Computed values

We ran DFT-LDA on a nanosheet of SnSb2Te4 (bilayer, one layer rotated by 180°, Te directly above Te) and found that its electron affinity is 4.54 eV.

We ran optB86b-vdW on a nanosheet of BiSbSeTe2 (remark: doubtful) and found that its electron affinity is 4.49 eV.

When a sheet of GeC (two layers, parallel, C over Ge) is calculated with rev-vdW-DF2 (remark: doubtful), the electron affinity is 3.16 eV.

We ran optB88-vdW on a nanosheet of gallium monosulfide and found that its electron affinity is 3.63 eV.